First-principles data

* ZrAuGa in P-6m2: DFT (r2SCAN) formation energy per atom -0.68 eV atom⁻¹
* LuV0.25P0.75O4 in I41/amd, random alloy: DFT (r2SCAN) formation energy per atom -3.25 eV atom⁻¹
* NbAs0.5P0.5 in No. 109, random alloy: DFT (r2SCAN) formation energy per atom -0.94 eV atom⁻¹
* CdTe0.743Se0.257 in No. 216, random alloy: r2SCAN+rVV10 formation energy per atom -0.56 eV atom⁻¹